At the evGW0@PBEsol level, Ge2H12B2N2 (P2_1/c) shows a calculated band gap of 6.42 eV.
According to EV93, MnPd6In (Cmmm) has a density of states within about 0.4 eV of the Fermi level of 0.739 states/eV per atom, a spin polarisation near the Fermi level of 2.87 % and a largest spin moment on one atom of 3.995 μB.